HSE06 on r2SCAN geometries gives GaN (space group P63mc) doped with 2.7×10²¹ cm⁻³ Sn (6.25% of the N sublattice) (periodic dopants in the neutral charge state, lattice vectors of the r2SCAN-relaxed undoped host, spin-orbit effects omitted) (remark: not checked against measurements) a theoretical mean energy of the second-lowest majority-spin in-gap impurity band relative to the VBM of 1.73 eV, a theoretical E − EV at the bottom of the second-lowest majority-spin in-gap impurity band of 1.53 eV, a theoretical E_max of the second-lowest majority-spin gap-state band above the VB edge of 3.11 eV, a filling of the second-lowest majority-spin impurity band in the gap of 94 %, a localisation on Sn of the next-to-lowest majority-spin impurity band in the gap of 37 % and a fraction of the second-lowest majority-spin in-gap impurity band localized on the neighbors of Sn of 25 %.

LAK on r2SCAN+rVV10 geometries predicts that substitutionally V-doped HfS2 (P-3m1, 11.1% of Hf sites, 1.7×10²¹ cm⁻³) (layered bulk, neutral dopants in a periodic supercell, undoped r2SCAN+rVV10 lattice parameters, without SOC) (remark: not checked against measurements; the valence band edge is ill-defined) has a theoretical mean energy of the second-lowest majority-spin in-gap impurity band relative to the VBM of 0.82 eV, a theoretical E − EV at the bottom of the second-lowest majority-spin in-gap impurity band of 0.73 eV, a theoretical E_max of the second-lowest majority-spin gap-state band above the VB edge of 0.85 eV, a filling of the second-lowest majority-spin impurity band in the gap of 0.0 %, a localisation on V of the next-to-lowest majority-spin impurity band in the gap of 81 % and a fraction of the second-lowest majority-spin in-gap impurity band localized on the neighbors of V of 9 %.